Simulation summary

WF6/fluorinated β-Ga2O3(010) (F_t 2.9 nm⁻², F_br 8.7 nm⁻²), molecularly adsorbed at 0.73 per nm²; r²SCAN+rVV10 (remark: the surface is metastable, as it has a lower form); closest bonding distance of adsorbate F to surface Ga 2.00 Å; closest bonding distance of adsorbate W to surface F 2.02 Å; largest change in W-F bond length on adsorption 0.185 Å
F(ads) on bare GaN(10-10), atomic adsorption, coverage of 1.01 nm⁻²; r²SCAN+rVV10; closest bonding distance of adsorbate F to surface Ga 1.76 Å